DFT results

free-standing (001) slab of polar orthorhombic (Pca21) HfO2 with 3 cation layers, polar axis ∥ c, H2O adsorbed on both sides (2 per side per 26 Å² cell), the positive side losing 1 H⁺ per cell to the negative side | LDA on r2SCAN+rVV10 geometries (remark: not checked against measurements; the bare film is only metastable) | energy change from the bare film (per cell, taking up H2O, negative if favorable): -10.373 eV
a free-standing (001) film of 6 cation layers cut from tetragonal (P42/nmc) Hf0.5Zr0.5O2, indexed on a 3.6 × 3.6 × 5.2 Å cell, Hf and Zr in alternate planes, with 2 × (O replaced by NH) on each face per 26 Å² cell | one-shot HSE06 on r2SCAN+rVV10 orbitals and geometries (remark: not checked against measurements; the bare film is only metastable; it may have no barrier to the lower form; only metastable) | energy change from the bare film (per O replaced by NH, taking up NH3 and giving off H2O, negative if favorable): 1.104 eV
a free-standing (001) film of 6 cation layers cut from polar orthorhombic (Pca21) ZrO2, polar axis c, with 2 × (OH⁻ added on the positive face and H⁺ added on the negative face) per 27 Å² cell, faces named by its polarization as cut | LDA on r2SCAN+rVV10 geometries (remark: not checked against measurements; the film left that phase as it relaxed, and what it became depends on the search; rough, as the bare film leaves this phase) | energy change from the bare film (per pair of charges put on the faces, taking up H2O, negative if favorable): -2.466 eV